W2VCsN6 (I41/a), temperature: 300 by r2SCAN → lattice thermal conductivity along c at 300 K by the Boltzmann equation in r2SCAN 0.80 W/(m K)
Al2Cr3V3 (Ia-3d) by r2SCAN → formation energy -0.08 eV per atom
GaAlP2 (I-42d) by r2SCAN, from the elastic constants → longitudinal sound speed of a polycrystal 7.08 km/s, shear sound speed of a polycrystal 4.11 km/s, Debye temperature from the elastic constants 493 K
Cu5LiCs2Se6 (P42/nnm) by r2SCAN, from the optical spectrum → plasma energy of the free electrons 2.03 eV
PtBa2Te (Fm-3m), temperature: 600, bands: hse06, carriers: electrons, doping: 19 by r2SCAN's bands fitted to HSE06's (with spin-orbit coupling) → band gap of the bands used, in HSE06 with spin-orbit coupling 1.42 eV
alpha-TeO2 by r2SCAN → density 5.86 g/cm³, energy above competing phases -63 meV/atom, cohesive energy 3.71 eV/atom [experiment: density 5.75 g/cm³, cohesive energy 3.57 eV per atom (heats of formation)]
ZrTiV2O6 (R3) by r2SCAN+U → formation energy -3.00 eV per atom
FeMnMo2B3 (Cmcm) by r2SCAN → net magnetic moment 0.03 μB per atom